When the 151Eu Mössbauer resonance in EuScIn6 (P4/mmm, tetragonal) is calculated with DFT-r2SCAN, the isomer shift at Eu nuclei (EuF3 standard) is -8.4 mm/s, the Eu quadrupole coupling constant is 4.25 mm/s, the V_zz(Eu) is 3.38 ×10²¹ V/m² and the quadrupole asymmetry parameter for europium is 0.00.

When the 151Eu Mössbauer spectrum of CaEuPBr (R3m) is calculated with r2SCAN+rVV10, the isomer shift at Eu nuclei (EuF3 standard) is -10.2 mm/s, the Eu quadrupole coupling constant is 7.65 mm/s, the V_zz(Eu) is 6.09 ×10²¹ V/m² and the quadrupole asymmetry parameter for europium is 0.00.